Calculated properties

The hafnium vacancy in monoclinic hafnia (P2$_{1}$/c, no. 14) (charge -3, spin 1/2, about C1 symmetry, nucleus: O with 2 Hf at 1.91 to 1.95 Å, 2.85 Å from the atom with the most spin) was studied in HSE (remark: this charge is never the stable one), where its principal ¹⁷O hyperfine value (smallest in size) equals -1.12 MHz, its principal ¹⁷O hyperfine value (middle in size) equals -1.51 MHz, its principal ¹⁷O hyperfine value (largest in size) equals -9.21 MHz and its core-polarization part of the isotropic ¹⁷O hyperfine coupling equals 1.88 MHz.
A germanium-on-silicon substitution in alpha-quartz silica (charge -1, spin 1/2, about C1 symmetry, nucleus: O with 1 Si at 1.58 Å and 1 Ge at 1.81 Å, 1.81 Å from the atom with the most spin) was studied in HSE (remark: a lower, rearranged state exists), where its principal ¹⁷O hyperfine value (smallest in size) equals -56.1 MHz, its principal ¹⁷O hyperfine value (middle in size) equals -56.1 MHz, its principal ¹⁷O hyperfine value (largest in size) equals -66.0 MHz and its core-polarization part of the isotropic ¹⁷O hyperfine coupling equals 1.16 MHz.